With a collision-limit estimate on PBE0-D3(BJ), we obtain for the gas-phase reaction AlH3(NEtMe2) → AlH2(NEtMe2) + H (remark: not checked against measurements) an upper bound on log10(k∞/s⁻¹) at 200 °C of -21.6, an upper bound on log10(k∞/s⁻¹) at 300 °C of -14.9 and an upper bound on log10(k∞/s⁻¹) at 400 °C of -10.2. With PBEsol, we obtain for vacancy-mediated Ag diffusion on the Nb sublattice in Nb (path: the lowest for long-range travel) (remark: this method makes the host too soft in shear; a rival form or path lies close; this method missed its lab check) a strain derivative of the migration barrier for biaxial strain in the (110) plane (tensile positive), minimum over orientations of -68 meV/%, a dE_m/dε for in-plane biaxial strain, (110) plane (ε > 0 in tension, max. over orientations) of 57 meV/% and a change in migration barrier per unit tensile strain, uniaxial stress along [100] of -3 meV/%. Calculations on Y on Zn's site in wurtzite ZnO [P63mc] (charge +1) with r2SCAN (remark: such values missed their lab check, which had only other elements) yield an initial-state Zn 2p core-level binding-energy shift relative to the perfect crystal, averaged over 3 atoms 3.2 Å from the defect center of 0.57 eV, an initial-state Zn 2p core-level binding-energy shift relative to the perfect crystal, averaged over 6 atoms 3.3 Å from the defect center of 0.51 eV and an initial-state Zn 2p core-level binding-energy shift relative to the perfect crystal, averaged over 2 atoms 3.4 Å from the defect center of 0.52 eV. Calculations on the surface reaction CH3CHO_ads → CH3CO_ads + H_ads on single-crystal Cu(111) with harmonic transition-state theory on rev-vdW-DF2 (remark: this method missed its lab check on barriers) yield a log10 k_fwd (s⁻¹) at 200 °C of 5.2, a log10 k_fwd (s⁻¹) at 300 °C of 6.4, a log10 k_fwd (s⁻¹) at 400 °C of 7.2, a log10 of the site-normalized backward rate constant in s⁻¹ at unit coverages, 300 °C of 8.3 and a log₁₀ of the surface reaction probability per collision from the gas phase at 300 °C of -6.6. With rev-vdW-DF2//r2SCAN+rVV10, we obtain for the reaction O(surface) + Br2(g) → 2 Br(surface) + 1/2 O2(g) on anatase TiO2(101) after O-to-Br exchange of 5.2 O atoms/nm² (2 Br per O removed), starting from the clean surface (1.16 nm² cell) (remark: not checked against measurements; a rebuilt layer, which a real surface needn't reach) a mean reaction energy between zero coverage and this coverage of 1.03 eV. Calculations on the etch step (*NH)3SiF + HF(g) + H2O(g) → (*NH)2SiF2 + *NH2 + H2O(g) (HF breaking the Si-N back bond, with H2O as the proton's relay; NH in place of three of the site's O neighbours) on hydroxylated low-cristobalite SiO2(101) with 4.9 non-geminal silanols per nm² (1.63 nm² cell) with rev-vdW-DF2//r2SCAN+rVV10 (remark: not checked against measurements) yield a ΔEco-ads of the two molecules prior to reaction (negative means binding) of -1.21 eV, a reaction energy from the separated reactants to the separated products, at the best site found of -0.62 eV and a ΔE_rxn (separated reactants → adsorbed products, before desorption) of -0.97 eV. With HISS, we obtain for fluorine substituting for oxygen in amorphous indium gallium zinc oxide (In:Ga:Zn = 2:1:2) (at an O site originally bonded to Ga at 1.78 Å, Ga at 1.91 Å, In at 2.15 Å) (remark: a learned potential made the glass; not checked against measurements; one site in one model) a reaction energy ΔE for V_O (charge 0) + ½F2 → filled site (charge +1) with EF at the conduction band minimum (negative if favourable) of -4.48 eV and a reaction energy ΔE for V_O (charge +2) + ½F2 → filled site (charge +1) with EF at the conduction band minimum (negative if favourable) of -4.82 eV. With r2SCAN ΔSCF on HSE06 geometries, we obtain for a Zr atom (bonded to 7 O at 2.01 to 2.72 Å; 3.9 Å from the defect's centre; 1.6 Å into the amorphous ZrO2 from the interface) at interstitial H (charge +1; 1.6 Å into the amorphous Al2O3 from the interface) in a stack of non-crystalline ZrO2 layer over a non-crystalline Al2O3 underlayer (remark: atoms' shifts narrowly missed their lab check; one small model of the interface) a Zr 3d binding energy shift with respect to the same atom without the defect of 0.30 eV. Calculations on the gas-phase electron-impact dissociative ionization e + ZrCl3(OSiH3) → ZrCl2(OSiH3)⁺ + Cl + 2e with B2GP-PLYP-D3(BJ)//ωB97X-D3(BJ) (remark: not checked against measurements) yield a 0 K thermochemical limit for the reaction of 12.28 eV. With r2SCAN+rVV10, we obtain for the reaction Mo(NtBu)2(NMe2)2 → Mo(NtBu)2(NMe2)* + NMe2* (Mo(NtBu)2(NMe2)2 = bis(tert-butylimido)bis(dimethylamido)molybdenum) at a full inhibitor layer of (dimethylamino)trimethylsilane (bound by SiMe3(NMe2) → SiC5H14N* + ½ H2; 2.0 per nm²) on clean (110) facet of W (1.48 nm² cell) (remark: an unconfirmed saddle; the inhibitors move aside, over an unknown barrier) an interatomic distance between the reacting molybdenum and nitrogen atoms at the transition state of 2.67 angstrom and an interatomic distance between the reacting nitrogen and tungsten atoms at the transition state of 2.47 angstrom. With HSE06+rVV10 on r2SCAN+rVV10 geometries, we obtain for single Ni atom on a pristine 2D InSe sheet, one monolayer thick and freestanding (remark: not checked against measurements; a trap on the path costs more to leave) a through-plane migration barrier across the sheet from the landing site of 0.81 eV. With ωB97X-D3(BJ) (ωB97X-V for some structures), we obtain for the entrance-channel complex of the gas-phase Ru(C6H6) + H2O → RuH(C6H6)(OH) oxidative addition (triplet) a S − S(separated reactants) at 298 K and 1 bar of -97.1 J/(mol K). Calculations on Al-terminated Ni2Al3(10-11) with an adlayer of N(CH3)3 (1.21 nm² cell) with rev-vdW-DF2 yield an electron work function at a surface coverage of 0.8 nm⁻² of 2.99 eV, a mean net charge per adsorbate from Bader analysis, coverage 0.8 per nm² of -0.15 e, an electron work function at a surface coverage of 1.7 nm⁻² of 2.41 eV, a mean net charge per adsorbate from Bader analysis, coverage 1.7 per nm² of -0.18 e, an electron work function at a surface coverage of 2.5 nm⁻² of 2.00 eV and a mean net charge per adsorbate from Bader analysis, coverage 2.5 per nm² of -0.19 e. Calculations on the reaction BH3(g) → BH2* + H* (dissociative adsorption) at the two atoms of one dimer (bare Si and bare Si) on clean Si(001)-(2×1) with one Sn atom in the nearest equivalent top-layer site not bonded to the reaction site (2.36 nm² cell) with RPBE//r2SCAN+rVV10 (remark: not checked against measurements) yield an adsorption energy before reaction (negative if bound) of -1.61 eV and an energy of reaction, from isolated reactants to product of -1.55 eV. Calculations on gaseous HI (name: hydrogen iodide) with ωB97M-V without VV10//ωB97X-D3(BJ) (remark: not checked against measurements) yield a static isotropic electronic polarizability α_iso of 5.32 Å³. Calculations on a shorted capacitor of tetragonal (P4mm) PbTiO3 (001) between Pt(001) electrodes (17 cation planes thick, ending in PbO, at -3% biaxial strain, fcc Pt strained to fit the film, abrupt single-domain model, planes counted from the interface that the polarization points away from) with r2SCAN+rVV10 (remark: not checked against measurements) yield an out-of-plane component of the cation–anion relative polar displacement for cation layer 7 of 0.66 angstrom, an out-of-plane component of the cation–anion relative polar displacement for cation layer 8 of 0.48 angstrom, an out-of-plane component of the cation–anion relative polar displacement for cation layer 9 of 0.66 angstrom, an out-of-plane component of the cation–anion relative polar displacement for cation layer 10 of 0.48 angstrom, an out-of-plane component of the cation–anion relative polar displacement for cation layer 11 of 0.66 angstrom and an out-of-plane component of the cation–anion relative polar displacement for cation layer 12 of 0.48 angstrom.